Calculated properties

crystal  symmetry  case  theory  remark  result
InAlAsSb  P3m1  -  r2SCAN  -  wavenumber of the lowest-lying optical phonon at the Brillouin zone centre (negative if imaginary) 46.41 cm^-1
Ge7Si  P3m1  -0.75% uniaxial strain along [11-20]  r2SCAN  without LO-TO splitting  highest-frequency Γ mode without LO–TO splitting 399 cm^-1